WMo (Imma), (001) surface, 13.3 Å film by GGA-PBEsol → DOS within ~0.2 eV of EF 0.675 states/eV per atom
PdAu (R-3m), (10-10) surface, 6.5 Å film by GGA-PBE → DOS within ~0.2 eV of EF 0.944 states/eV per atom
ordered Hf0.5Ti0.5Si (Pmn21) by revPBE → DOS within ~0.2 eV of EF 0.276 states/eV per atom
AgAl3, (010) film, about 12 Å thick ({110} on the underlying cubic axes), with Co for the outermost Ag by GGA-PBE (remark: doubtful) → DOS within ~0.2 eV of EF 0.509 states/eV per atom
CaBe2Ge2 (P4/nmm), (100) surface, 3.9 Å film by RPBE+D3 (remark: doubtful) → DOS within ~0.2 eV of EF 0.362 states/eV per atom
CoNiGeSi (Pmc21) by GGA-PBE → DOS within ~0.2 eV of EF 0.355 states/eV per atom
MoNi (P4/mmm), (101) surface, 6.4 Å film by GGA-PBEsol → DOS within ~0.2 eV of EF 1.046 states/eV per atom
(10-11)-oriented Sb3In2 surface (P-3m1), 14.3 Å film by AM05 → DOS within ~0.2 eV of EF 0.319 states/eV per atom
VNbC2 (R-3m), (10-10) surface, 5.3 Å film by GGA-PBE → DOS within ~0.2 eV of EF 0.507 states/eV per atom
(100)-oriented AuSrSi3 surface (I4mm), 8.8 Å film by BLYP (remark: doubtful) → DOS within ~0.2 eV of EF 0.310 states/eV per atom
Pt3Se4Te2 (C2/m), (100) surface, 10.1 Å film by GGA-PBEsol → DOS within ~0.2 eV of EF 0.500 states/eV per atom
ZrTi4N5 (C2/m), (100) surface, 8.8 Å film by BLYP → DOS within ~0.2 eV of EF 0.433 states/eV per atom
(010)-oriented FeCo surface (Cmme), 7.9 Å film by r²SCAN → DOS within ~0.2 eV of EF 0.669 states/eV per atom, spin polarisation in the vicinity of the Fermi level -63.41 %, maximum spin magnetic moment on a single atom 2.892 μ_B
(001)-oriented NiBaS2 surface (P4/nmm), 8.8 Å film by DFT-LDA → DOS within ~0.2 eV of EF 0.453 states/eV per atom
(001)-oriented MnP-type WP surface (Pnma), 9.4 Å film by GGA-PBEsol → DOS within ~0.2 eV of EF 0.577 states/eV per atom
ReMoS4 (C2/m), isolated sheet, 1 layer by r²SCAN → DOS within ~0.2 eV of EF 0.479 states/eV per atom
(001)-oriented Pd surface, 5.8 Å film by GGA-PBE → DOS within ~0.2 eV of EF 2.175 states/eV per atom
(0001)-oriented hexagonal close-packed Lu surface, 21.9 Å film by GGA-PBEsol → DOS within ~0.2 eV of EF 2.054 states/eV per atom
ZrHf2Se3Te3 (Cm) by GGA-PBE → DOS within ~0.2 eV of EF 0.200 states/eV per atom
LaRhSi3 (I4mm), (100) surface, 6.4 Å film by GGA-PBE → DOS within ~0.2 eV of EF 0.429 states/eV per atom
LiRuGa2, (110) film, about 11 Å thick by GGA-PBEsol → DOS within ~0.2 eV of EF 0.462 states/eV per atom
ZrAs2 (Pnma), (001) surface, 18.0 Å film by GGA-PBE (remark: doubtful) → DOS within ~0.2 eV of EF 0.105 states/eV per atom
RhFe, (110) slab, about 8 Å thick by r²SCAN → DOS within ~0.2 eV of EF 0.539 states/eV per atom, spin polarisation in the vicinity of the Fermi level -64.74 %, maximum spin magnetic moment on a single atom 3.393 μ_B
Ag3Ta (Pm-3m) by GGA-PBE → DOS within ~0.2 eV of EF 1.873 states/eV per atom
(001)-oriented rock-salt HfN surface, 11.3 Å film by GGA-PBE → DOS within ~0.2 eV of EF 0.328 states/eV per atom
(010)-oriented CoMnSi surface (Pnma), 5.3 Å film by r²SCAN → DOS within ~0.2 eV of EF 0.559 states/eV per atom, spin polarisation in the vicinity of the Fermi level -5.49 %, maximum spin magnetic moment on a single atom 3.558 μ_B
NbS2 (P-3m1), isolated sheet, 2 layers by DFT-LDA → DOS within ~0.2 eV of EF 0.575 states/eV per atom
(001)-oriented ε-Ti2N surface (P42/mnm), 4.6 Å film by r²SCAN → DOS within ~0.2 eV of EF 0.967 states/eV per atom
(100)-oriented ordered PdGe0.5Si0.5 surface (Pmn21), 3.5 Å film by GGA-PBE → DOS within ~0.2 eV of EF 0.464 states/eV per atom
(10-11)-oriented CdI2-type IrTe2 surface, 8.6 Å film by GGA-PBE → DOS within ~0.2 eV of EF 0.706 states/eV per atom
hcp Ir by GGA-PBEsol → DOS within ~0.2 eV of EF 1.151 states/eV per atom
(100)-oriented Ni2LuB2C surface (I4/mmm), 5.2 Å film by r²SCAN → DOS within ~0.2 eV of EF 0.525 states/eV per atom